Simulation summary

trigonal PtPdTe3S (space group P3m1)
functional: PET-OMat-S (machine-learned potential)
remark: doubtful: it includes the strain energy of another functional's geometry
formation energy: -0.3 eV per atom

Rh2NiAl (space group P4/mmm)
functional: PBEsol
formation energy: -0.5 eV per atom

hexagonal Hf3AuAl3Si2 (space group P-62m)
functional: r2SCAN
formation energy: -0.6 eV per atom

trigonal Hf2Ti2SSe7 (space group P3m1)
functional: rVV10
formation energy: -1.2 eV per atom

cubic Tl4As3Bi (space group P-43m)
functional: HSE06
remark: doubtful: it includes the strain energy of another functional's geometry
formation energy: 0.1 eV per atom

trigonal RuAg (space group P3m1)
functional: r2SCAN-L
remark: doubtful: it includes the strain energy of another functional's geometry
formation energy: 0.3 eV per atom

orthorhombic TaW3Ru2 (space group Cmmm)
functional: HSE06
remark: doubtful: it includes the strain energy of another functional's geometry
formation energy: 0.0 eV per atom

monoclinic Sr2ScSbO6 (space group C2/m)
functional: GAM
formation energy: -2.4 eV per atom

triclinic Cd5STeSe3 (space group P1)
functional: BEEF-vdW
formation energy: -0.6 eV per atom

monoclinic LaTaO4 (lanthanum tantalate) (space group C2/m)
functional: HSE06
remark: doubtful: it includes the strain energy of another functional's geometry
formation energy: -3.3 eV per atom

rhombohedral HgSnAsSb (space group R3m)
functional: r2SCAN+D3(BJ)
formation energy: 0.0 eV per atom

monoclinic RbTaOI2Br2 (space group C2)
functional: rSCAN
remark: doubtful: it includes the strain energy of another functional's geometry
formation energy: -1.7 eV per atom

orthorhombic Ag4ZnCuAl2 (space group Cmmm)
functional: HSE06
formation energy: -0.1 eV per atom

monoclinic Y6NiPdAg4 (space group C2/m)
functional: PBEsol
formation energy: -0.4 eV per atom

tetragonal NbZr2Zn3 (space group P4/mmm)
functional: r2SCAN
formation energy: -0.2 eV per atom

orthorhombic GaInPSb (space group I212121)
functional: r2SCAN+SOC
formation energy: -0.3 eV per atom

MgCdTe2 (space group Pmc21)
functional: LDA
formation energy: -0.6 eV per atom

BiIn3Te6 (space group R3m)
functional: rVV10
formation energy: -0.2 eV per atom

orthorhombic Ti2Nb2SeS (space group Imma)
functional: HSE06+D3(BJ)
formation energy: -1.0 eV per atom

Cd5S3Se2 (space group R3m)
functional: HSE06
remark: doubtful: it includes the strain energy of another functional's geometry
formation energy: -0.8 eV per atom

cubic TaNi2In (space group Fm-3m)
functional: SOGGA
formation energy: -0.2 eV per atom

hexagonal Ta2Nb3N5 (space group P-6m2)
functional: PET-OMat-S (machine-learned potential)
formation energy: -1.2 eV per atom

monoclinic Li2Ga2S3Se (space group C2)
functional: PET-OMAD-S (machine-learned potential)
formation energy: -1.0 eV per atom

tetragonal ScNb2Al4 (space group I4/mmm)
functional: PBEsol
formation energy: -0.4 eV per atom